Task: estimate the binary-encounter-Bethe (BEB) theory on G0W0 levels//ωB97X-D3(BJ) result for gaseous WOF4(OMe2) (name: (dimethyl ether)tetrafluorooxotungsten) (remark: not checked against measurements).
Answer: total ionization cross section at an incident electron energy of 100 eV 17.4 Å², total ionization cross section at an incident electron energy of 200 eV 15.4 Å², total ionization cross section at an incident electron energy of 500 eV 9.83 Å² and total ionization cross section at an incident electron energy of 1000 eV 6.18 Å²

Task: estimate the HSE06 result for vanadium at the Si position paired with the F interstitial in 4H-silicon carbide (4H polytype, charge +1, spin 1/2, on the quasi-cubic site of Si, about C1 symmetry, nucleus: C with 3 Si at 1.87 to 1.88 Å and 1 V at 1.91 Å, 1.91 Å from the atom with the most spin).
Answer: A_iso(¹³C) -17.2 MHz, ¹³C anisotropic hyperfine parameter b (A∥ = a + 2b) -2.18 MHz, spin density integrated over the atom's Voronoi cell -0.044 electrons, s-projected spin magnetization within the atom's PAW sphere -0.003 electrons and PAW-sphere p spin population of the atom -0.031 electrons

Q: What does HSE06 (relaxed in HSE06) give for self-trapped holes (a peroxide at charge +2) in amorphous In-Zn oxide (In:Zn = 5:1) (remark: a learned potential made the glass; not checked against measurements, and a related check on crystals missed)?
A: The standard deviation over sites at the top of the valence band of the effective correlation energy U is 0.81 eV.

Task: estimate the harmonic transition-state theory on r2SCAN+rVV10//rev-vdW-DF2 result for the reaction Hf(N(CH3)2)3(NH2)(Cp)* → Hf(N(CH3)2)2(NH2)(Cp)* + N(CH3)2* on Hf/N-terminated HfN(100) (remark: the same calculation in rev-vdW-DF2 missed its lab check on barriers).
Answer: log10 of the forward rate coefficient in s⁻¹ at 200 °C 8.0, log10 of the forward rate coefficient in s⁻¹ at 300 °C 9.0, log10 of the forward rate coefficient in s⁻¹ at 400 °C 9.6 and common logarithm of the rate constant of the back reaction in s⁻¹ per site, at 300 °C and unit coverages 1.4